Simulation summary

At the DFT (PBEsol) level, tetragonal CdMg2Te4Zn (space group P-42m) (+2% uniaxial strain along [100]) shows an E_strained − E_unstrained of 0.978 meV atom⁻¹ and a uniaxial tensile stress (negative in compression) of 0.526 GPa.

According to MACE-MPA-0 (machine-learned potential), tetragonal IrO4Ru (space group P-421m) (+3% biaxial strain in the (110) plane) has an E_strained − E_unstrained of 30.96 meV atom⁻¹ and a mean in-plane stress σ_∥ (positive = tensile) of 14.61 GPa.

According to rev-vdW-DF2, trigonal GeSb4Te7 (+0.5% biaxial strain in the (0001) plane) has an E_strained − E_unstrained of 0.340 meV atom⁻¹ and a mean in-plane stress σ_∥ (positive = tensile) of 0.357 GPa.

At the DFT (PBE) level, tetragonal Hf3O8Zr (space group I-42m) (-1.2% biaxial strain in the (100) plane) shows an E_strained − E_unstrained of 4.465 meV atom⁻¹ and a mean in-plane stress σ_∥ (positive = tensile) of -5.034 GPa.

According to DFT (PBE), Ni8GeSi7 (space group Pm) (+3% uniaxial strain along [100]) (remark: doubtful) has an E_strained − E_unstrained of 2.946 meV atom⁻¹.

At the PET-OMat-S (machine-learned potential) level, rhombohedral AlGa4P5 (space group R3m) (-2.25% biaxial strain in the (0001) plane, other dimensions held) shows an E_strained − E_unstrained of 13.43 meV atom⁻¹ and a mean in-plane stress σ_∥ (positive = tensile) of -4.824 GPa.

According to SevenNet-l3i5+D3(BJ) (machine-learned potential), trigonal Mg2S3SeZn2 (space group P3m1) (+1.6% biaxial strain in the (0001) plane, other dimensions held) has an E_strained − E_unstrained of 4.927 meV atom⁻¹ and a mean in-plane stress σ_∥ (positive = tensile) of 2.193 GPa.

At the SevenNet-0 (machine-learned potential) level, hexagonal Co6Ge3Si3Zr (space group P-6m2) (+0.8% biaxial strain in the (0001) plane) shows an E_strained − E_unstrained of 1.532 meV atom⁻¹ and a mean in-plane stress σ_∥ (positive = tensile) of 2.317 GPa.

According to MACE-MPA-0 (machine-learned potential), tetragonal O6PbSrTi2 (space group P4/mmm) (-3% biaxial strain in the (001) plane, other dimensions held) has an E_strained − E_unstrained of 31.70 meV atom⁻¹ and a mean in-plane stress σ_∥ (positive = tensile) of -14.83 GPa.

At the PET-OMat-S+D3(BJ) (machine-learned potential) level, orthorhombic BaHfO6SrZr (space group Pmmm) (+0.5% uniaxial strain along [001]) shows an E_strained − E_unstrained of 0.271 meV atom⁻¹ and a uniaxial tensile stress (negative in compression) of 1.178 GPa.

At the PET-MAD-S 1.6 (machine-learned potential) level, wurtzite GaP (space group P63mc) (-1.5% biaxial strain in the (0001) plane, other dimensions held) shows an E_strained − E_unstrained of 6.021 meV atom⁻¹ and a mean in-plane stress σ_∥ (positive = tensile) of -3.289 GPa.

According to DFT (PBEsol), tetragonal Al2AsSb (space group P-4m2) (+2% uniaxial strain along [110], other dimensions held) has an E_strained − E_unstrained of 2.942 meV atom⁻¹ and a uniaxial tensile stress (negative in compression) of 1.823 GPa.